DFT results

When a 4-layer GaSe slab stacked AbbA BaaB AccA CaaC from bottom to top (stacking notation starts at the bottom, capitals mark anions) is calculated with rev-vdW-DF2 (remark: not checked against measurements), the electrostatic potential offset of layer 2 relative to layer 1 (averaged over each layer's atoms, layers labelled from the bottom) is 12.7 mV, the electrostatic potential offset of layer 3 relative to layer 2 (averaged over each layer's atoms, layers labelled from the bottom) is -24.7 mV and the electrostatic potential offset of layer 4 relative to layer 3 (averaged over each layer's atoms, layers labelled from the bottom) is -11.4 mV.
When a 6-layer stack of BN in Ab Bc Ca Bc Ca Bc stacking (stacking notation starts at the bottom, capitals mark anions) is calculated with optB86b-vdW (remark: not checked against measurements), the electrostatic potential offset of layer 2 relative to layer 1 (averaged over each layer's atoms, layers labelled from the bottom) is 163.3 mV, the electrostatic potential offset of layer 3 relative to layer 2 (averaged over each layer's atoms, layers labelled from the bottom) is 141.2 mV, the electrostatic potential offset of layer 4 relative to layer 3 (averaged over each layer's atoms, layers labelled from the bottom) is -134.6 mV, the electrostatic potential offset of layer 5 relative to layer 4 (averaged over each layer's atoms, layers labelled from the bottom) is 133.0 mV and the electrostatic potential offset of layer 6 relative to layer 5 (averaged over each layer's atoms, layers labelled from the bottom) is -156.9 mV.
When 6-layer WS₂ with AbA BcB CaC AbA CaC AbA stacking (stacking notation starts at the bottom, capitals mark anions) is calculated with rev-vdW-DF2 (remark: not checked against measurements), the electrostatic potential offset of layer 2 relative to layer 1 (averaged over each layer's atoms, layers labelled from the bottom) is -52.2 mV, the electrostatic potential offset of layer 3 relative to layer 2 (averaged over each layer's atoms, layers labelled from the bottom) is -61.0 mV, the electrostatic potential offset of layer 4 relative to layer 3 (averaged over each layer's atoms, layers labelled from the bottom) is -60.2 mV, the electrostatic potential offset of layer 5 relative to layer 4 (averaged over each layer's atoms, layers labelled from the bottom) is 59.8 mV and the electrostatic potential offset of layer 6 relative to layer 5 (averaged over each layer's atoms, layers labelled from the bottom) is -68.4 mV.